First-principles data

Formula; Symmetry; Case; Method; Remark; E_f [eV]
Al₂PAs; #12; neutral aluminum vacancy (next to 2 Al, 2 As and 4 P), 32-atom host supercell, chemical potentials taken from the elemental phases; hybrid DFT (HSE06); doubtful: it includes the strain energy of another functional's geometry; 2.13
MgLaRh₄; #216; neutral rhodium on the lanthanum site, 24-atom host supercell, chemical potentials taken from the elemental phases; MACE-MPA-0 (machine-learned potential); -; 3.19
V₂Co₂Zn; #127; neutral vanadium on the zinc site, 30-atom host supercell, chemical potentials taken from the elemental phases; DFT (PBEsol); -; 0.81
BaAu₃Si; #107; neutral gold vacancy (9-fold site), 25-atom host supercell, chemical potentials taken from the elemental phases; DFT (r2SCAN); -; 0.74
Ti₆In₂N; #164; neutral indium vacancy, 27-atom host supercell, chemical potentials taken from the elemental phases; MACE-MPA-0 (machine-learned potential); -; 3.23
Mn₃Al₂B₂; #65; neutral manganese vacancy (6-fold site), 35-atom host supercell, chemical potentials taken from the elemental phases; DFT (r2SCAN); doubtful; 1.09
Cu₃AsTe₄; #121; neutral arsenic on the tellurium site, 32-atom host supercell, chemical potentials taken from the elemental phases; DFT (PBEsol); -; 0.43
Ba₂CdSb₂; #36; neutral native barium interstitial, 30-atom host supercell, chemical potentials taken from the elemental phases; hybrid DFT (HSE06); doubtful: it includes the strain energy of another functional's geometry; 1.27
HfSeH₂; #166; neutral hydrogen vacancy (10-fold site), 32-atom host supercell, chemical potentials taken from the elemental phases; rVV10; -; 0.60
Sr₂Pd₃Ge; #166; neutral germanium vacancy, 24-atom host supercell, chemical potentials taken from the elemental phases; optB88-vdW; doubtful: it includes the strain energy of another functional's geometry; 2.06
CaMn2NAs; Cmcm; neutral N vacancy, 30-atom cell, from the pure elements; SevenNet-0+D3(BJ) (machine-learned potential); -; 1.83
MgRh₂Ni; #119; neutral nitrogen in an interstitial position, 32-atom host supercell, chemical potentials taken from the elemental phases; DFT (r2SCAN); -; 0.41
CdInGaSe₂Te₂; #5; neutral tellurium vacancy, 35-atom host supercell, chemical potentials taken from the elemental phases; hybrid DFT (HSE06); -; 2.21
BaSrGa₄O₈; #162; neutral copper in an interstitial position, 42-atom host supercell, chemical potentials taken from the elemental phases; DFT (r2SCAN); -; 3.78
Ti₂N; #164; neutral nitrogen vacancy, 27-atom simulation cell, N-rich chemical potentials; hybrid DFT (HSE06); doubtful: it includes the strain energy of another functional's geometry; 4.28
Ta6WMo; I4/mmm; neutral Mo vacancy, 32-atom cell, from the pure elements; hybrid DFT (HSE06); doubtful: it includes the strain energy of another functional's geometry; 3.38